reaction Ir(C2H4)2(acac)(g) → Ir(s) + 2 C2H4(g) + 3/2 C2H2(g) + 2 CO(g) + 2 H2(g), acac: acetylacetonate | ωB97M-V with measured sublimation enthalpies (remark: this method missed its lab check) | heat of reaction at 298 K (ΔH) 5.03 eV
Si(111) terminated with one Cl per outermost Si atom, etch step (*Si)2SiCl2 + HCl(g) → (*Si)SiCl3 + *SiH (HCl breaking the Si-Si back bond; once the site has reacted with 1 HCl), 1.15 nm² cell | r²SCAN+rVV10 (remark: not checked against measurements; includes the strain of a crowded layer) | reactant adsorption energy before reaction (negative means binding) -0.16 eV | E(product) − E(separated reactants) 0.11 eV
RuH(PF2)2(PF3)2 adsorbate on Ru(0001) | rev-vdW-DF2 (remark: a bond is so stretched that an adsorbate may be little more than its pieces; some starts fell apart, so it may be short-lived) | shortest adsorbate-surface Ru-Ru bond length 2.75 Å | minimum bond length from adsorbed-species phosphorus to surface ruthenium 2.27 Å | minimum bond length from adsorbed-species hydrogen to surface ruthenium 1.78 Å | largest Ru-P bond length inside the adsorbate 2.26 Å | largest F-P bond length inside the adsorbate 1.62 Å | Ru-H bond length of the adsorbed species 1.81 Å
nitrided SiO2 on (001) silicon, O atom (bonded to 2 Si at 1.64 Å with an angle of 133°; 2.9 Å from the defect's centre; 0.2 Å into the amorphous SiO2 from the interface) at a regular Si-Si bond with added F (charge +1; 1.2 Å into the Si from the interface) in a stack | r²SCAN ΔSCF on HSE06 geometries (remark: atoms' shifts narrowly missed their lab check; one small model of the interface) | ΔBE(O 1s) vs. the interior mean of defect-free amorphous SiO2 0.00 eV
hydroxylated (101) surface of α-cristobalite SiO2, 4.9 OH nm⁻², all single silanols, reaction O-SiMe2(NMe2)* + H2O2 → O-SiMe(NMe2)(OMe)* + H2O (oxidant's insertion; following O-H* + SiMe2(NMe2)2 → O-SiMe2(NMe2)* + HNMe2; the grafted Si is bonded to one O of the surface), 1.63 nm² cell | rev-vdW-DF2//r²SCAN+rVV10 (remark: not checked against measurements) | reactant adsorption energy (negative if bound) -0.63 eV | energy of the separated products relative to the separated reactants -3.41 eV | ΔE_rxn from the separated reactants to the separated products, at the most favourable site found -3.58 eV | ΔE_rxn from the separated reactants to the adsorbed products, prior to desorption -4.14 eV | E_des of the gaseous product 0.73 eV
the gas-phase dissociative ionization e⁻ + GeCl3(OCH2CF3) → GeCl2(OCH2CF3) + Cl⁺ + 2 e⁻ | ωB97M-V//ωB97X-D3(BJ) (remark: not checked against measurements) | thermochemical threshold Eth(0 K) 16.79 eV
the reaction CH3CC* → CH2CC* + H* on Si-terminated C49-TiSi2(021) (axes a < c < b) | r²SCAN+rVV10//rev-vdW-DF2 (remark: the same calculation in rev-vdW-DF2 missed its lab check) | activation barrier relative to the adsorbed reactant 1.15 eV
interstitial hydrogen near the interface of SiO2 with Si0.75Ge0.25(001) pseudomorphically strained to Si, 1.0 Å into the Si0.75Ge0.25 from interface 2, bonded to 1 O at charge +1, bonded to 1 Si at charge -1, Fermi level at the VBM of Si0.75Ge0.25, against H2 molecules | r2SCAN (remark: one site in one model; its depth differs with its charge; not checked against measurements) | formation energy of the +1 charge state 0.92 eV | formation energy of the -1 charge state 1.68 eV